Simulation summary

crystal  symmetry  system  theory  result
Ir2GeSi  P21/m  (001) surface  learned potential, on a structure that it relaxed and DFT didn't  adsorption energy of C by a learned potential, which relaxed the structure 3.78 eV; adsorption energy of CH3 by a learned potential, which relaxed the structure 0.20 eV; adsorption energy of C less that of CH3 by a learned potential, which relaxed the structure 3.57 eV
IrPd₂Zn₃  Cmmm, no. 65  (010) surface  learned potential, on a structure that it relaxed and DFT didn't  adsorption energy of C by a learned potential, which relaxed the structure 3.72 eV; adsorption energy of CH3 by a learned potential, which relaxed the structure 1.06 eV; adsorption energy of C less that of CH3 by a learned potential, which relaxed the structure 2.66 eV
TbNi₄Zn  F4̄3m, no. 216  (111) surface  PET-MAD, on a structure that it relaxed and DFT didn't  adsorption energy of C by a learned potential, which relaxed the structure 1.71 eV; adsorption energy of O by a learned potential, which relaxed the structure -0.98 eV; adsorption energy of C less that of O by a learned potential, which relaxed the structure 2.69 eV
ScNiSn  Pnma, no. 62  (101) surface  PET-MAD, on a structure that it relaxed and DFT didn't  adsorption energy of C by a learned potential, which relaxed the structure 1.49 eV